DFT results

LaAuPd$_2$ [No. 160] was studied in SevenNet-0 (machine-learned potential), where its volume per atom equals 21.8 Å³ per atom.